formula	space group	system	functional	remark	result
AgCuCdSiS4	I-4	-	Hartree-Fock	doubtful: it relaxed to a cell whose proportions differ from the given one's by over 8%	atomic volume 23.9 A^3/atom
AsP7S12	P1	-	HSE06+D3(BJ)	doubtful: it includes the strain energy of another functional's geometry	ΔE_mix vs. P21/c As2S3 and P21/c P2S3 -1.375 meV atom⁻¹
PtAg5	P-6m2	-	EAM (force field)	-	frequency of the lowest Γ-point optical mode (negative values denote imaginary frequencies) 30.51 1/cm
FeNi5Te6	R-3	-	SevenNet-0 (machine-learned potential)	-	G_VRH 11.75 GPa; VRH Young's modulus 34.00 GPa; highest zone-center phonon frequency of the computed cell 175.1 1/cm; ΔE_mix vs. P63/mmc FeTe and P63/mmc NiTe -4.360 meV atom⁻¹; Voigt-Reuss-Hill Poisson ratio ν_VRH 0.447; polycrystalline P-wave velocity 3.824 km s⁻¹
ZrTiZn	P4/mmm	-	HSE06	without LO-TO splitting	maximum zone-center phonon frequency (no LO-TO splitting) 259 1/cm
Al3PSb2	I-4m2	-0.5% biaxial strain in the (110) plane	r2SCAN	-	frequency of the lowest Γ-point optical mode (negative values denote imaginary frequencies) 67.16 1/cm; lattice thermal conductivity at room temperature, averaged over x, y and z 32.43 W m⁻¹ K⁻¹; lattice thermal conductivity κ_⊥ (normal to c) at room temperature 36.19 W m⁻¹ K⁻¹; Tr(κ_L)/3 at room temperature with zero isotopic mass variance 33.23 W m⁻¹ K⁻¹
MoRu7	Fmm2	-	PET-MAD-S 1.6 (machine-learned potential)	-	ΔH_f -0.03 eV/atom
Li3BiTe4	Cmmm	-	HISS	-	average DOS within approximately ±0.2 eV of the Fermi level 0.146 states/eV per atom